Crystal	Symmetry	System	Method	Remark	Result
uncovered (110) face of molybdenum	-	C atom (in CH3Al; bonded to 3 H and Al) of reacted AlHMe2 (split into CH3Al (on Mo), H (on Mo) and CH3 (on Mo)), surface coverage 0.89 nm⁻²	r2SCAN+rVV10	other products may be lower	bonded C–H distance 1.09 Å; bonded C–Al distance 1.95 Å; height relative to the topmost heavy atom of the surface before adsorption 4.0 Å
Si0.5Ge0.5(100)-2×1 capped with one H per dimer atom	-	etch step (*Ge)(*GeH)(*Si)SiH + HF(g) → (*Ge)(*Si)SiHF + *GeH2 (HF breaking the Si-Ge dimer bond), site with one Si atom initially bonded to one H (1.49 Å), one Si (2.36 Å) and two Ge (2.40, 2.45 Å), 1.22 nm² surface cell	transition-state theory on HSE06-D3(BJ)//r2SCAN+rVV10	r2SCAN+rVV10 missed its lab check on barriers; one random arrangement of the alloy	log10 of the rate per vacant site in s⁻¹ for barrier crossing from the gas phase, 1 Torr and 25 °C -19.1; log10 of the rate per vacant site in s⁻¹ for barrier crossing from the gas phase, 1 Torr and 250 °C -9.4; log10 of the rate per vacant site in s⁻¹ for barrier crossing from the gas phase, 1 Torr and 600 °C -4.2; log10 k_ads→TS (s⁻¹) at 25 °C, adsorbed state as reactant -12.8; log10 k_ads→TS (s⁻¹) at 250 °C, adsorbed state as reactant -2.1
AuAl2	Fm-3m	0.2 at.% excess Au	r2SCAN + transition-state theory with r2SCAN vibrations	this method missed its lab check on diffusion in compounds; a lower path may exist	local Arrhenius slope at 300 °C, as an activation energy, of the net-transport (not tracer) diffusivity of Au 1.95 eV; log₁₀ of the Au diffusivity for net mass transport (not the tracer diffusivity) in cm²/s at 100 °C -29.6; log₁₀ of the Au diffusivity for net mass transport (not the tracer diffusivity) in cm²/s at 300 °C -20.5; log₁₀ of the Au diffusivity for net mass transport (not the tracer diffusivity) in cm²/s at 400 °C -17.9; pre-exponential factor of the net-transport (not tracer) diffusion coefficient of Au 0.0004 cm²/s; diffusion activation volume of Au, net mass transport rather than tracer -0.05 atomic volumes
the reaction 2 Ru(dmbd)(CO)3(g) + 3 SiH2I2(g) → Ru2Si3(s) + 6 C2H2(g) + 6 CO(g) + 7 H2(g) + 3 I2(g)	-	dmbd: 2,3-dimethylbutadiene	rev-vdW-DF2	this method missed its lab check, putting depositions too far uphill	reaction energy from total electronic energies 21.58 eV; reaction free energy ΔG(T = 200 °C, pi = 1 bar for each gas) 8.64 eV; reaction free energy ΔG(T = 300 °C, pi = 1 bar for each gas) 6.33 eV; reaction free energy ΔG(T = 400 °C, pi = 1 bar for each gas) 4.01 eV
Al(Me-amd)I2/CoAl(110) (Al/Co termination)	-	Me-amd: N,N'-dimethylacetamidinate	rev-vdW-DF2	this method missed its lab check on binding energies; an adsorbate has partly split	ΔG_ads (harmonic approximation, 200 °C, 10 Pa) -2.05 eV; ΔG_ads (harmonic approximation, 300 °C, 10 Pa) -1.76 eV; ΔG_ads (harmonic approximation, 400 °C, 10 Pa) -1.47 eV
the gas-phase dissociative ionization e⁻ + Te(SiMe3)2 → Te(SiMe3) + SiMe3⁺ + 2 e⁻	-	-	CCSD(T)//ωB97X-D3(BJ)	not checked against measurements	thermodynamic threshold (T = 0 K) 9.21 eV
Si(001)-(2×1):H surface (termination intact outside the sites involved)	-	band of the antisymmetric Si-H stretch of SiH3 bonded to Ge (4 modes per cell) at the reacting site after the step Si2H6(g) → SiH3* + SiH3* (at neighbouring atoms of two dimers in one row (bare Ge and bare Ge)), 2.4 nm² supercell	r2SCAN+rVV10	the product may have lower forms	intensity-weighted mean harmonic frequency 2213 1/cm; ν_anh (Morse estimate) 2136 1/cm; harmonic frequency of the deuterated isotopologue (D replacing H) 1599 1/cm
amorphous In-Ga oxide (In:Ga = 1:1)	-	In atom (bonded to 5 O and 1 H; to 5 O without the defect; 1.80 Å from the defect) at interstitial H (charge -1; as H on metal; nearest metals Ga at 1.6 Å, In at 1.8 Å, Ga at 3.3 Å, In at 3.3 Å and In at 3.5 Å)	DFT (r2SCAN)	not checked against measurements; a learned potential made the glass; usually not the lowest form at this charge; includes a lasting rearrangement of the glass; without the cell's charged background, about 0.2 eV higher per unit of positive charge; with the core hole its sign may differ	In 1s binding energy shift in the initial-state approximation, relative to the In mean in the pristine film -0.37 eV; In 1s binding energy shift in the initial-state approximation, relative to the same atom without the defect -0.32 eV
Ti(HCl)(NH2)CpCl2 adsorbed on N/Ti-terminated TiN(100)	-	-	rev-vdW-DF2	some starts fell apart, so it may be short-lived	Ti–N bond length in the adsorbate 2.06 Å
an isolated pair of neutral Ti and Zr atoms	-	lowest electronic state found, head-on collision, by centre-of-mass energy	scalar-relativistic ωB97M-V	not checked against measurements	minimum interatomic separation R_min in a collision at 1 eV 1.722 Å; minimum interatomic separation R_min in a collision at 3 eV 1.631 Å; minimum interatomic separation R_min in a collision at 10 eV 1.472 Å; minimum interatomic separation R_min in a collision at 30 eV 1.279 Å; minimum interatomic separation R_min in a collision at 100 eV 1.033 Å; minimum interatomic separation R_min in a collision at 300 eV 0.806 Å
an adatom of Cl on free-standing monolayer GeS (puckered)	-	-	hybrid DFT (HSE06)	-	equilibrium charge state at midgap -1 e; maximum stable defect charge q_max 1 e; smallest stable q (signed) -1 e
arsenic-substituted GaN in the wurtzite structure at an anion-site concentration of 2.08%	-	unstrained Ga48N47As supercell	hybrid DFT (HSE06)	not checked against measurements	lattice parameter a 3.201 Å; unit-cell edge c 5.207 Å
adsorbed HCl on Al/Ni-terminated NiAl(110)	-	-	r2SCAN+rVV10//rev-vdW-DF2	the same calculation in rev-vdW-DF2 missed its lab check	surface binding energy of the adsorbate, Eb (negative if bound) -0.24 eV
WC	P-6m2	free-standing 0.76 nm thick (10-10) film, 6 atomic layers, unlike faces with the top one C-terminated, 300 K, current along [0001], by projection on atomic spheres	DFT (r2SCAN)	a lower magnetic state may have been missed; magnetic here, unlike the bulk, perhaps spuriously; functionals differ widely on its moments	relative contribution of atomic layer 1 from the top (carbon) to the ballistic conductance 9.7 %; relative contribution of atomic layer 2 from the top (tungsten) to the ballistic conductance 12.3 %; relative contribution of atomic layer 3 from the top (carbon) to the ballistic conductance 3.4 %; relative contribution of atomic layer 4 from the top (tungsten) to the ballistic conductance 14.9 %; relative contribution of atomic layer 5 from the top (carbon) to the ballistic conductance 3.9 %; relative contribution of atomic layer 6 from the top (tungsten) to the ballistic conductance 55.9 %
CH3C(CH3)N on W(110)	-	-	rev-vdW-DF2	this method missed its lab check	formation energy relative to CH4(g), NH3(g) and H2(g) 0.53 eV
amorphous Si3N4 with 4.3 NH2 and 4.3 NH per nm²	-	tetraisopropoxohafnium adsorbed on a full inhibitor layer of acetylacetone (enol) (bound by Hacac + NH2* → C5H7O2* + NH3; 3.4 per nm²), 1.16 nm² cell, gas at 10 Pa	transition-state theory on rev-vdW-DF2//r2SCAN+rVV10	not checked against measurements; crowded by its periodic images; one patch of a glass that a learned potential made; the slab has a lower form; with estimated vibrations	common logarithm of the fraction of sites occupied by the intact molecule at equilibrium at 250 °C, disregarding reactions -7.8
layered hexagonal Al0.75Sc0.25N (layers constrained to be planar) doped with 12.5% Zn on the cation sublattice and charge-compensated by 4.17% vacancies on the N sublattice	-	relaxed lattice parameters and positions (zero stress), one Al30Sc12Zn6N46 SQS, no configurational averaging	DFT (LDA)	not checked against measurements	total energy relative to the wurtzite structure 41.2 meV per formula unit
gas-phase reaction W(NMe2)6 + H2O → W(NMe2)5(OH) + HNMe2	-	-	ωB97M(2)//PBE0-D3(BJ)	not checked against measurements	enthalpy change of the reaction at 298 K -12.9 kJ/mol
[YF3(H2O)4](aq) + H2O ⇌ [YF3(OH)(H2O)4]⁻(aq) + H⁺(aq)	-	-	PBE0-D3(BJ)/SMD//B3LYP-D4 with 12 explicit outer waters	the same calculation in ωB97M-V/SMD missed its lab check; the method's mean absolute error on like measurements is 2.2 log units	−log₁₀ Ka (T = 25 °C) 11.5
the sublimation Cu2(C12H30N5Si2)2(s) → Cu2(C12H30N5Si2)2(g) (C12H30N5Si2 has SMILES CN(C)C(=N[Si](C)(C)C)N=C([N-][Si](C)(C)C)N(C)C)	-	molecular crystal, space group C2/c, 2 formula units per primitive cell	r2SCAN+rVV10//rev-vdW-DF2	the same calculation in rev-vdW-DF2 missed its lab check on differences between like compounds	sublimation energy excluding zero-point and thermal contributions 186.2 kJ/mol; Δ_subH at 298 K (approximated by static Δ_subE − 2RT) 181.2 kJ/mol
F2 adsorbed on dehydrated a-SiO2 with strained, exposed Si sites and a free OH density of 1.4 nm⁻²	-	coverage 0.69 per nm², reacted: split into 2 × F (on Si), 1 F-F bond opened	ωB97M-V//r2SCAN+rVV10	the same calculation in r2SCAN+rVV10 missed its lab check; one small patch, and a learned potential made the glass; the surface is metastable, as it has a lower form; other products may be lower	adsorption energy with surface reaction, referenced to the gas-phase molecule (exothermic negative) -6.11 eV
a 5-atom W cluster on bare monoclinic HfO2(-111)	-	lowest form found, unreacted with the surface	DFT (PBEsol)	the same calculation in r2SCAN+rVV10 missed its lab check; rests on an intact structure that is metastable against reacting with the surface	cluster binding energy per atom vs. separated adatoms on the surface (positive = bound) 3.36 eV; detachment energy of one atom to an isolated adatom 4.39 eV; formation energy per metal atom (reference: bulk metal) 2.97 eV; cluster binding energy per atom with respect to atoms in vacuum (> 0 if bound) 6.17 eV; ΔE of fission into supported clusters of size 3 and 2 5.23 eV
fcc Ir(001)/O/fcc Ir(001) junction with 6.8 O atoms per nm²	-	bottom-to-top order, close-packed directions parallel	r2SCAN + Landauer transport	this method missed its lab check on sharp joins of pure metals; an idealized interface	area-normalized resistance 0.404 fΩ m²; mean electron reflectance 44.9 %; area-normalized Landauer conductance 1.111 ×10¹⁵ S/m²
(0001) LaF3 surface	-	reaction La* + F* + H(Me2amd)(g) → La(Me2amd)* + HF(g) (Me2amd = N,N'-dimethylacetamidinate) at a top La atom (originally bonded to 9 F), surface unit cell of 1.33 nm²	RPBE//r2SCAN+rVV10	not checked against measurements	reaction energy of the ligand's uptake 1.75 eV